Ba2S6TiW [P-3m1, #164]; r2SCAN+rVV10; asymmetry η of the gradient at Ti: 0.00; quadrupole coupling of ⁴⁹Ti: 32.12 MHz